Simulation summary

HISS gives As on a lattice site next to Pt on a lattice site (As_Si–Pt_Si) in diamond cubic Si (net magnetization 1 μB (q = 0), 2 μB (q = -1)) (remark: the spin is unsure; from an extrapolated curve; such barriers missed their lab check, and real ones can be far lower) a classical capture barrier from the configuration-coordinate curves (hole capture at charge -1) of 1.47 eV.